rev-vdW-DF2 gives S-doped W(100) (one substitutional dopant, site 4.6 Å below the surface) (remark: this method missed its lab check on pure metals) a substitutional formation energy E$_{f}$ (μ_S from gaseous H$_{2}$S minus H$_{2}$, μ_W from bulk solid W) of 2.62 eV.
HSE06 on r²SCAN+rVV10 geometries gives single-layer NbOBr$_{2}$ with the NbOI$_{2}$-type structure (at -2% strain along the halogen-bridged axis with the other axis held, in a form with no polar shift, on the polar form's lattice) (remark: not checked against measurements) an energy relative to the polar phase of 68.10 meV per 8-atom cell.
PBEsol on r²SCAN+rVV10 geometries gives Be in place of Zn at the 180° domain wall on (21-30) in wurtzite ZnO (an IDB* with a kink every 2½ cells, whose step moves those kinks, charge 0, one defect per 89 Å² of wall) (remark: not checked against measurements) an activation energy of the single wall step that crosses the defect, taken in the easier direction of 0.673 eV, a harder-direction activation barrier for a domain-wall step across the defect of 0.674 eV, a highest overall energy barrier for domain-wall motion past the defect in the easier direction of 0.673 eV, an overall energy barrier for the domain wall to pass the defect, harder direction of 0.686 eV and a DW migration barrier, defect-free, same wall area of 0.482 eV.
HSE06 ΔSCF on r²SCAN+rVV10 geometries gives a Hf atom (in Cl3Hf; bonded to 3 Cl, and to Si of the surface) of the adsorbed product of the step Si-H* + HfCl4 → Si-HfCl3* + HCl on 4H-SiC(0001):H (one H on every first-layer Si) (1.02 nm⁻² coverage) (remark: not checked against measurements; the product may have lower forms; less sure for a transition metal in a compound) a Hf 4f7/2 BE shift from Hf with 4 bonded Cl neighbors in HfCl$_{4}$ vapor of -2.01 eV.
PBEsol ΔSCF on r²SCAN+rVV10 geometries gives a Mo atom (in Cl3H2MoN; bonded to N and 3 Cl, and to O of the surface) of the adsorbed product of the step O-MoCl4* + NH3 → O-MoCl3(NH2)* + HCl (earlier: MoCl5 binds at O-H and loses Cl as HCl) on SiO$_{2}$(101) (α-cristobalite, single SiOH: 4.9 nm⁻²) (0.61 nm⁻² coverage) (remark: not checked against measurements; the product may have lower forms; about the mean of a spin-split line; functionals disagree widely; less sure for a transition metal in a compound) a core-level Mo 3d5/2 binding-energy shift (relative to Mo bonded to 6 C in gaseous hexacarbonylmolybdenum) of 2.81 eV.
transition-state theory on rev-vdW-DF2//r²SCAN+rVV10 predicts that RuO4 adsorbed on a full inhibitor layer of acetylacetone (enol) (bound by Hacac → C5H7O2* + ½ H2; 2.5 per nm²), less one molecule per cell, on clean (0001) surface of ruthenium (cell footprint 1.57 nm², gas pressure set to 10 Pa) (remark: not checked against measurements; with estimated vibrations) has a log10(equilibrium coverage) of the molecularly adsorbed species at 250 °C, as a fraction of sites and with reactions neglected of 0.0.
HSE gives the point defect $\mathrm{Zn_{Ge}}$ in rutile germanium(IV) oxide (lowest-energy configuration for each charge state) (remark: the supercell may bias an open shell's anisotropy; not checked against measurements) a variation in defect formation energy with Fermi level at the top of the valence band, charge state -1, isotropic volume change of -1.5% of 133 meV, a variation in defect formation energy with Fermi level at the top of the valence band, charge state -1, isotropic volume change of +1.5% of -132 meV, a ΔE$_{form}$ (-2% biaxial strain, (001) plane, q = -1, E$_{F}$ at VBM) of 300 meV, a ΔE$_{form}$ (+2% biaxial strain, (001) plane, q = -1, E$_{F}$ at VBM) of -258 meV, a strain-induced shift in formation energy for charge state q = -1 with E$_{F}$ at the valence band maximum, uniaxial stress along [100], ε = -1% of 43 meV and a strain-induced shift in formation energy for charge state q = -1 with E$_{F}$ at the valence band maximum, uniaxial stress along [100], ε = +1% of -34 meV.
DFT-LDA predicts that GaN (wurtzite), B content 8.33% of cation sites ((0001) film, in-plane biaxial strain 0%, a single quasi-random Ga$_{44}$B$_{4}$N$_{48}$ configuration) (remark: the same calculation in r2SCAN+rVV10 missed its lab check) has a basal-plane high-frequency permittivity ε$_{∞}$,11, 3 ∥ c of 5.63 and an electronic contribution-only relative permittivity ε$_{∞}$,33, 3 ∥ c of 5.81.
rev-vdW-DF2 gives CH$_{2}$CHC(C)O/Mo(321) (remark: this method missed its lab check) a formation energy referenced to gas-phase CH$_{4}$, H$_{2}$O and H$_{2}$ of 2.19 eV.
scalar-relativistic r²SCAN predicts that an isolated pair of neutral P and Ga atoms (lowest electronic state found) has a HOMO eigenvalue at an interatomic distance of 1.8 Å of -5.70 eV and a HOMO eigenvalue at an interatomic distance of 2 Å of -5.50 eV.
PBE0-D3(BJ) predicts that the gas-phase reaction ScEt3 + H2O → ScEt2(OH) + C2H6 (remark: not checked against measurements) has an enthalpy of reaction at 298 K of -191.6 kJ mol⁻¹ and a ΔrS(298 K, 1 bar) of -1 J/(mol K).
PBEsol ΔSCF on r²SCAN+rVV10 geometries predicts that an O atom (bonded to C, and to Al of the surface; one of 2 alike) of intact adsorbed CO2 on bare AlN(10$\bar{1}$0) surface (1.08 nm⁻² coverage) (remark: its lab check passed, but had no case like this) has an O 1s BE (vs. E$_{vac}$ of the adsorbate-free surface, one-point calibration to experiment) of 537.17 eV.